Calculated properties

r2SCAN+D3(BJ) gives Ca3Al (P-6m2, No. 187) a density of states within about 0.2 eV of the Fermi energy of 1.044 states/eV per atom and a ⟨vF⟩ of 3.163 10⁵ m/s. HSE06 predicts that ScGe (Cmcm, No. 63) has a density of states within about 0.2 eV of the Fermi energy of 0.385 states/eV per atom and a ⟨vF⟩ of 5.903 10⁵ m/s. LDA (VWN) gives MgPd3Co2 (P-3m1, No. 164) a density of states within about 0.2 eV of the Fermi energy of 1.403 states/eV per atom, a spin polarisation of the electronic states near the Fermi level of -82.56 % and a largest local magnetic moment (spin contribution) of 1.886 μ_B. PBEsol predicts that Ge2Si (P-62m, No. 189) has a density of states within about 0.2 eV of the Fermi energy of 0.462 states/eV per atom. LDA predicts that InN (P-6m2, No. 187) has a density of states within about 0.2 eV of the Fermi energy of 0.186 states/eV per atom and a ⟨vF⟩ of 3.971 10⁵ m/s. GAM gives Ra2YMoO6 (Fm-3m, No. 225) (biaxially strained by +1.5% in the (001) plane) a density of states within about 0.2 eV of the Fermi energy of 0.475 states/eV per atom, an energy relative to the unstrained structure of 4.811 meV atom⁻¹ and an average in-plane stress (tensile positive) of 3.488 GPa. LDA gives CaCr2As2 (P-3m1, No. 164) (remark: not the ground state; doubtful: it relaxed to a cell whose proportions differ from the given one's by over 8%) a density of states within about 0.2 eV of the Fermi energy of 0.816 states/eV per atom, a spin polarisation of the electronic states near the Fermi level of 50.47 % and a largest local magnetic moment (spin contribution) of 0.515 μ_B. LDA (VWN) gives HfTi2 (P6/mmm, No. 191) a density of states within about 0.2 eV of the Fermi energy of 0.941 states/eV per atom and a ⟨vF⟩ of 2.581 10⁵ m/s. rVV10 gives WOF3 (Cmcm) a density of states within about 0.2 eV of the Fermi energy of 0.861 states/eV per atom. HSE06 predicts that ZnAgCu (I4mm, No. 107) has a density of states within about 0.2 eV of the Fermi energy of 0.247 states/eV per atom and a ⟨vF⟩ of 12.47 10⁵ m/s. r²SCAN predicts that Sr2PtCo3 (R-3m, No. 166) has a density of states within about 0.2 eV of the Fermi energy of 0.701 states/eV per atom, a spin polarisation of the electronic states near the Fermi level of -58.50 % and a largest local magnetic moment (spin contribution) of 1.782 μ_B. PBEsol predicts that MAX-phase V2GaC (+3.6% strain along [11-20], no Poisson relaxation) has a density of states within about 0.2 eV of the Fermi energy of 0.578 states/eV per atom, an energy relative to the unstrained structure of 15.70 meV atom⁻¹ and a σ_uniaxial (tensile > 0) of 11.66 GPa. r²SCAN gives Ba2IrCu (R3m, No. 160) (pressurized to 0.5 GPa) a density of states within about 0.2 eV of the Fermi energy of 0.472 states/eV per atom. r²SCAN gives TaRuPtPd (Pmmm, No. 47) a density of states within about 0.2 eV of the Fermi energy of 0.634 states/eV per atom and a ⟨vF⟩ of 3.570 10⁵ m/s. HSE06 predicts that Fe2NiPd (Cmmm, No. 65) has a density of states within about 0.2 eV of the Fermi energy of 0.452 states/eV per atom, a spin polarisation of the electronic states near the Fermi level of -56.76 % and a largest local magnetic moment (spin contribution) of 3.373 μ_B. AM05 predicts that Ca2RhAgGa (Imm2, No. 44) has a density of states within about 0.2 eV of the Fermi energy of 0.481 states/eV per atom. PBEsol predicts that TiGa (Amm2, No. 38) has a density of states within about 0.2 eV of the Fermi energy of 0.956 states/eV per atom and a relative total energy (P4/mmm phase taken as zero) of 72.24 meV atom⁻¹. r²SCAN predicts that Ca2AgAu (Fm-3m, No. 225) has a density of states within about 0.2 eV of the Fermi energy of 0.691 states/eV per atom, a ⟨vF⟩ of 6.509 10⁵ m/s, a modulus of rigidity (Hill average) of 19.52 GPa, a Hill Young's modulus EH of 51.59 GPa, an elastic stiffness coefficient c11 of 70.03 GPa and an elastic stiffness coefficient c12 of 37.14 GPa. TM predicts that SrAuPdSi2 (I-4m2, No. 119) has a density of states within about 0.2 eV of the Fermi energy of 0.448 states/eV per atom. PBEsol predicts that Nb3In (Pm-3n, No. 223) has a density of states within about 0.2 eV of the Fermi energy of 1.561 states/eV per atom. r2SCAN-L gives L12 Ni3Ge (Pm-3m, No. 221) (uniaxial strain ∥ [111]: +0.8%) a density of states within about 0.2 eV of the Fermi energy of 0.620 states/eV per atom, a ⟨vF⟩ of 1.428 10⁵ m/s, an energy relative to the unstrained structure of 0.595 meV atom⁻¹ and a σ_uniaxial (tensile > 0) of 2.188 GPa. SCAN gives Sc3Te2Se (P-3m1) a density of states within about 0.2 eV of the Fermi energy of 0.747 states/eV per atom. PBEsol+SOC predicts that LaGa2Al2 (I4/mmm) has a density of states within about 0.2 eV of the Fermi energy of 0.434 states/eV per atom. r2SCAN-L predicts that Mg2TaCu (I4/mmm, No. 139) has a density of states within about 0.2 eV of the Fermi energy of 0.558 states/eV per atom.